Task: estimate the r2SCAN-D4//ωB97X-D3(BJ) result for the gas-phase dissociative electron attachment e⁻ + SnH3(SiMe3) → SnH3 + SiMe3⁻ (remark: not checked against measurements).
Answer: thermochemical threshold energy at 0 K 2.06 eV

Task: estimate the ωB97M-V//ωB97X-D3(BJ) result for the gas-phase dissociative electron attachment e⁻ + GaMe2(nBu) → GaMe2⁻ + nBu (remark: not checked against measurements).
Answer: thermochemical threshold energy at 0 K 2.09 eV

Q: What does PBE0-D3(BJ)//ωB97X-D3(BJ) give for gas-phase dissociative attachment (e + Ni(CO)3(NH3) → NH3 + Ni(CO)3⁻) (remark: not checked against measurements)?
A: The thermochemical threshold energy at 0 K is -0.60 eV.

Q: What does PBE0-D3(BJ)//ωB97X-D3(BJ) give for the gas-phase dissociative electron attachment e⁻ + tBuSH → tBu + SH⁻ (parent molecule: tert-butanethiol) (remark: not checked against measurements)?
A: The thermochemical threshold energy at 0 K is 0.71 eV.

Q: What does B2GP-PLYP-D3(BJ)//ωB97X-D3(BJ) give for the electron-induced loss of a singly charged fluorine cation from gas-phase RhF(OH) leaving neutral Rh(OH) and 2 free electrons (remark: not checked against measurements)?
A: The thermochemical threshold energy at 0 K is 21.72 eV.

Q: What does PBE0-D3(BJ)//ωB97X-D3(BJ) give for the gas-phase ion-pair formation e⁻ + MoCl3(OMe) → MoCl3⁻ + OCH3⁺ (rearranged) + e⁻ (remark: not checked against measurements)?
A: The thermochemical threshold energy at 0 K is 8.13 eV.

Task: estimate the ωB97M-V//ωB97X-D3(BJ) result for the gas-phase ion-pair formation e⁻ + BMe2(O2CH) → BMe2⁺ + O2CH⁻ + e⁻ (remark: not checked against measurements).
Answer: thermochemical threshold energy at 0 K 8.16 eV

Task: estimate the ωB97M-V//ωB97X-D3(BJ) result for the gas-phase ion-pair formation e⁻ + LaCl2(NMe2) → LaCl(NMe2)⁺ + Cl⁻ + e⁻ (remark: not checked against measurements).
Answer: thermochemical threshold energy at 0 K 6.93 eV